Computed values

[DFT (PBE)] lithium rubidium molybdate in #173: magnetization M = 0.00 Bohr magnetons per atom
[r2SCAN with independent particles and HSE06's gap, at long wavelengths] beryllium carbonate in #40, gap: HSE06, wavelength: 589, thickness: 500: zero-frequency IPA refractive index n(0) = 1.55, Δn(ω→0) in the IPA = 0.137
[DFT (r2SCAN)] Cs₃Cu₃P₂ in #166: magnetization M = 0.00 Bohr magnetons per atom
[DFT (r2SCAN)] Sr₂AuTaO₆ in #87: magnetization M = 0.00 Bohr magnetons per atom
[DFT (r2SCAN)] MnSn3S4 in Pmn21: atomic volume = 25.2 Å^3/atom
[DFT (r2SCAN)] RbLu₂F₇ in #65: magnetization M = 0.00 Bohr magnetons per atom
[DFT (r2SCAN)] monoclinic MoO2 in P21/c: mass density = 6.47 g cm⁻³, energy of cohesion = 5.88 eV per atom, electronic DOS g(EF) = 0.16 per eV per atom; vs measured: density = 6.44 g/cm³ (monoclinic), cohesive energy = 6.03 eV per atom (atomization enthalpy at 298 K, from measured heats, thermochemical cycle)
[hybrid DFT (HSE06)] elpasolite Rb2KScF6 in Fm-3m: magnetization M = 0.00 Bohr magnetons per atom
[r2SCAN+rVV10] K₂CoO₃ in #12: magnetization M = 0.00 Bohr magnetons per atom
[DFT (r2SCAN)] La₂Ni₂In in #127: atomic volume = 22.5 Å^3/atom
[DFT (r2SCAN)] potassium calcium triiodide in #63: atomic volume = 40.7 Å^3/atom
[r2SCAN+U] Tl₂VF₅ in #123: atomic volume = 18.9 Å^3/atom